First-principles data

| Crystal | Symmetry | Method | D_calc [g/cm³] | Formation energy ΔEcp relative to the most competing phases [meV/atom] | E_coh per atom [eV atom⁻¹] | Electronic DOS g(EF) [per eV per atom] |
|---|---|---|---|---|---|---|
| hexagonal TiNb4S8 | P63/mmc, #194 | DFT-r2SCAN | 4.71 | -20 | 5.58 | 0.22 |